- hexagonal GaN, B at the Ga position complexed with the N self-interstitial (B_Ga–Nᵢ), charge +1, spin 1, about Cs symmetry, nucleus: Ga with 4 N at 1.89 to 2.12 Å, 2.12 Å from the atom with the most spin: DD-PBE0 on HSE06 geometries ⁶⁹Ga nuclear quadrupole coupling eQV_zz/h 67.5 MHz, spin-up minus spin-down electron count in the atom's Voronoi cell 0.018 electrons